HfZrSi4C6 (#8); hybrid DFT (HSE06); bulk modulus: 196 GPa
RhPtGe (F-43m); PET-OMat-S (machine-learned potential); bulk modulus: 176 GPa
Ti2V10Cr3Mo (#47); PET-OMat-S (machine-learned potential); bulk modulus: 170 GPa
Fe3Co8Ni2 (#12); EAM (force field); bulk modulus: 163 GPa
MnCuFe8Pd4Ni2 (#139); PET-OMat-S (machine-learned potential); bulk modulus: 117 GPa
SrPb2Te3 (#71); DFT (PBEsol); bulk modulus: 41 GPa
CoRuPt2Ni3 (Imm2); PET-OMat-S (machine-learned potential); bulk modulus: 211 GPa
Ag8Al (#139); DFT (r2SCAN); bulk modulus: 106 GPa
AuBi2Sb (R-3m); DFT (PBEsol); bulk modulus: 70 GPa
In5NP2Sb2 (R3m); DFT (PBEsol); bulk modulus: 57 GPa
NiAg6Zn (#123); MACE-MPA-0 (machine-learned potential); bulk modulus: 87 GPa
W3Mo2Ge2Si8 (#12); DFT (PBEsol); bulk modulus: 219 GPa